Calculated properties

MACE-MPA-0 (machine-learned potential) predicts that the (110) surface of CsCl-type LaAg (Pm-3m) (13.3 Å film) has a surface energy γ of 0.71 J/m^2.